Computed values

formula; space group; method; net moment without 4f moments [μB per formula unit]; magnetisation without 4f moments [T]; spin polarisation at Fermi level percent without 4f moments
tetragonal TbFe2Ge2; I4/mmm, no. 139; r²SCAN; 5.28; 0.74; -5